Computed values

Compound  System  Method  Remark  Result
non-crystalline In–Ga–Zn oxide with [In]:[Ga]:[Zn] = 4:1:1  In atom (bonded to 6 O; 2.82 Å from the defect) at interstitial H (charge +1; as a hydroxyl; nearest metals Zn at 2.4 Å, Ga at 2.5 Å, In at 2.6 Å, In at 2.8 Å and In at 2.9 Å)  DFT (r2SCAN)  such values missed their lab check, which had only other elements; a learned potential made the glass; the sign means little, as η is near 1  C_Q(¹¹⁵In) 144 MHz; quadrupole asymmetry parameter η 1
amorphous InGaO_x (In/Ga = 3/1)  In atom (bonded to 6 O; 3.01 Å from the defect) at an O vacancy with one H 2.3 Å away (charge -1; as H on metal; the missing O was bonded to 4 In; the metals nearest to the vacant site are Ga at 1.6 Å, In at 2.2 Å, In at 2.3 Å, In at 2.6 Å and In at 3.7 Å)  DFT (r2SCAN)  such values missed their lab check, which had only other elements; a learned potential made the glass; it may ionize in a larger cell; metals trap two of the electrons, and in HSE06 such forms are almost never as stable as charge +1  C_Q(¹¹⁵In) 220 MHz; quadrupole asymmetry parameter η 0.38
non-crystalline In–Ga–Zn oxide with [In]:[Ga]:[Zn] = 3:2:1  In atom (bonded to 5 O; 3.91 Å from the defect) at an O vacancy holding one H (charge -1; as H on metal; the missing O was bonded to 1 In and 2 Ga; nearest metals Ga at 1.8 Å, In at 2.4 Å, Ga at 2.8 Å, In at 3.4 Å and Ga at 3.5 Å)  DFT (r2SCAN)  such values missed their lab check, which had only other elements; a learned potential made the glass; it may ionize in a larger cell; metals trap two of the electrons, and in HSE06 such forms are almost never as stable as charge +1  C_Q(¹¹⁵In) 240 MHz; quadrupole asymmetry parameter η 0.26
amorphous In-Ga oxide (In:Ga = 1:2)  In atom (bonded to 6 O; to 5 O without the defect; 2.83 Å from the defect) at interstitial H (charge -1; as a hydroxyl; nearest metals Ga at 2.5 Å, Ga at 2.6 Å, In at 2.6 Å, Ga at 2.8 Å and In at 2.8 Å)  LAK on r2SCAN geometries  such values missed their lab check, which had only other elements; a learned potential made the glass; metals trap two of the electrons, and in HSE06 such forms are almost never as stable as charge +1; includes a lasting rearrangement of the glass  C_Q(¹¹⁵In) 294 MHz
amorphous In-Ga oxide (In:Ga = 1:1)  In atom (neighbours O at 2.08, 2.12, 2.16, 2.19 and 2.23 Å; nearest metal In at 3.23 Å; 3.54 Å from the defect) at an O vacancy (charge +2; the missing O was bonded to 3 In and 1 Ga; nearest metals In at 2.0 Å, In at 2.1 Å, Ga at 2.3 Å, In at 2.5 Å and Ga at 3.3 Å)  HSE06 on r2SCAN geometries  such values missed their lab check, which had only other elements; a learned potential made the glass  C_Q(¹¹⁵In) 131 MHz; quadrupole asymmetry parameter η 0.71
non-crystalline In–Ga–Zn oxide with [In]:[Ga]:[Zn] = 3:1:1  In atom (neighbours O at 2.03, 2.24, 2.28, 2.33 and 2.33 Å; H at 1.86 Å; nearest metal Ga at 3.15 Å; 1.86 Å from the defect) at interstitial H (charge -1; as H on metal; nearest metals In at 1.9 Å, In at 1.9 Å, Ga at 3.2 Å, Ga at 3.3 Å and Ga at 3.3 Å)  HSE06 on r2SCAN geometries  such values missed their lab check, which had only other elements; a learned potential made the glass; usually not the lowest form at this charge  C_Q(¹¹⁵In) -260 MHz; quadrupole asymmetry parameter η 0.77
amorphous In2O3 (a-In2O3)  In atom (bonded to 6 O; 2.68 Å from the defect) at interstitial H (charge -1; as a hydroxyl; nearest metals In at 2.6 Å, In at 2.7 Å, In at 2.7 Å, In at 2.9 Å and In at 3.5 Å)  HSE06 on r2SCAN geometries  such values missed their lab check, which had only other elements; a learned potential made the glass; it may ionize in a larger cell; metals trap two of the electrons, and in HSE06 such forms are almost never as stable as charge +1; includes a lasting rearrangement of the glass  C_Q(¹¹⁵In) 253 MHz
amorphous In-Ga oxide (In:Ga = 2:1)  In atom (bonded to 6 O at 2.07 to 2.24 Å), defect-free, quenched sample 4  HSE06 on r2SCAN geometries  such values missed their lab check, which had only other elements; a learned potential made the glass  C_Q(¹¹⁵In) 224 MHz